DFT results

Formula	Space group	System	Functional	Remark	Surface energy [J/m2]
Ca₃LiO₁₂P₃Zn (021) surface	Cc	-	DFT (r2SCAN)	-	0.66
MoO₆W (101̄0) surface	P3	-	r2SCAN+U	may be polar	1.54
CsReTe₃W₂ (201̄) surface	P2₁/m	-	r2SCAN+rVV10	-	0.32
Al₂FeOsTa₂ (101) surface	Cmcm	-	DFT (r2SCAN)	-	2.50
C₈O₁₅S (103̄) surface	P2₁	-	r2SCAN+rVV10	-	0.13
C₂SbTi₃ (0001) surface	P6₃/mmc	-	DFT (r2SCAN)	-	0.91
MoTe	P63/m	(14-50) surface	DFT-LDA	-	0.05
Ti3O	P63/mmc	(10-10) surface	DFT (r2SCAN)	-	2.05